DFT results

At the optB88-vdW//PBE0-D3(BJ) level, the gas-phase reaction cyclo[CH2CH2CH2CH2CH2CH2CH2CH2] → cyclo[CH2CH2CH2CH2CH2CH2CHCH] + H2 (remark: not checked against measurements) shows a ΔH_298K of reaction of 102.9 kJ mol⁻¹.

According to r2SCAN-D4//PBE0-D3(BJ), the gas-phase reaction Ni(CH2CHCH2)Cp → NiHCp + CH2CCH2 (remark: not checked against measurements) has a ΔH_298K of reaction of 291.4 kJ mol⁻¹.

At the r2SCAN-D4//PBE0-D3(BJ) level, the gas-phase reaction MoOF4 + SiH4 → Mo(O)HF3 + SiH3F (remark: not checked against measurements) shows a ΔH_298K for the reaction of 11.7 kJ mol⁻¹.

According to ωB97M(2)//PBE0-D3(BJ), the gas-phase reaction Al(CH3)2Cp → Al(CH2)Cp + CH4 (remark: not checked against measurements) has a ΔH_298K of reaction of 228.8 kJ mol⁻¹.

According to PW6B95-D3(BJ)//ωB97X-D3(BJ), the gas-phase protolysis Mo(CH2CHCH2)Cp(CO)2 + HCOOH → Mo(HCOO)Cp(CO)2 + CH3CHCH2 (remark: the same calculation in ωB97M-V missed its lab check on transition metals' reaction enthalpies) has a 298 K reaction enthalpy of -8.0 kJ mol⁻¹.

According to CCSD(T)//PBE0-D3(BJ), the gas-phase reaction Zn(C2H5)(hfac) → Zn(hfac) + C2H5 (hfac: hexafluoroacetylacetonate) (remark: not checked against measurements) has a ΔH_298K of reaction of 294.2 kJ mol⁻¹.

At the r2SCAN-D4//ωB97X-D3(BJ) level, the formation of Ni(SiH3)2(CO)3 from Ni(CO)3 and Si2H6 by gas-phase oxidative addition (remark: the same calculation in ωB97M-V missed its lab check on transition metals' reaction enthalpies; the bond is only partly broken in the product) shows a 298 K reaction enthalpy of -40.4 kJ mol⁻¹.

At the PBE0-D3(BJ) level, the gas-phase reaction Hf(NEtMe)4 → HfH(NEtMe)3 + MeN=CHMe (remark: not checked against measurements) shows a ΔH_298K for the reaction of 172.9 kJ mol⁻¹ and a ΔS of reaction at T = 298 K and p = 1 bar of 179 J/(mol K).

At the rev-vdW-DF2//PBE0-D3(BJ) level, the gas-phase reaction CH3CHNC(CH3)NC(CH2)CH3 → CH3C(CH2)NCCH3 + CH3CHN (remark: not checked against measurements) shows a ΔH_298K of reaction of 319.0 kJ mol⁻¹.

According to PBE0-D3(BJ)//ωB97X-D3(BJ), the gas-phase reaction MoCl5 + Si(OCH3)(OSiH3)3 → Mo(OSi(OSiH3)3)Cl4 + CH3Cl (second reactant: a molecular model of a methoxy group; surface modeled: silica) (remark: not checked against measurements) has a 298 K reaction enthalpy of -68.6 kJ mol⁻¹.

At the ωB97M(2)//PBE0-D3(BJ) level, the gas-phase reaction AlEt2Cl + H2O → AlEtCl(OH) + C2H6 (remark: not checked against measurements) shows a ΔH_298K for the reaction of -146.3 kJ mol⁻¹.

According to CCSD(T)//ωB97X-D3(BJ), the gas-phase insertion WF6 + SiCl2 → W(SiCl2F)F5 (remark: the same calculation in ωB97M-V missed its lab check on transition metals' reaction enthalpies) has a 298 K reaction enthalpy of -118.0 kJ mol⁻¹.

According to ωB97M-V//PBE0-D3(BJ), the gas-phase reaction MoOBr2 → MoOBr + Br (remark: not checked against measurements) has a ΔH_298K of reaction of 360.4 kJ mol⁻¹.

According to PW6B95-D3(BJ)//ωB97X-D3(BJ), gas-phase ligand exchange between SiHCl3 and Zn(C2H5)2 to form SiHCl2CH2CH3 and Zn(C2H5)Cl (remark: not checked against measurements) has a 298 K reaction enthalpy of -92.1 kJ mol⁻¹.

According to ωB97M-V//PBE0-D3(BJ), the gas-phase reaction GeH3(OiPr) → GeH4 + Me2CO (remark: not checked against measurements) has a ΔH_298K for the reaction of 63.1 kJ mol⁻¹, a Gibbs energy change on reaction at 298 K and 1 bar of 20 kJ mol⁻¹, a Gibbs energy change on reaction at 500 K and 1 bar of -10 kJ mol⁻¹ and a Gibbs energy change on reaction at 700 K and 1 bar of -39 kJ mol⁻¹.

At the r2SCAN+rVV10//PBE0-D3(BJ) level, the gas-phase reaction CH2ICHO → CH2CO + HI (remark: not checked against measurements) shows a ΔH_298K of reaction of 51.6 kJ mol⁻¹.